Simulation summary

Crystal; Space group; Case; Method; Ionization energy [eV]
Li3Zn4VS8; P-4; (110) surface; r2SCAN; 5.8